Calculated properties

compound & system & theory & largest C-Mo-N angle [degrees] \\
\hline
gaseous Mo(CO)5(py)⁻ & doublet, anion of: pentacarbonyl(pyridine)molybdenum & ωB97X-D3(BJ) & 180 \\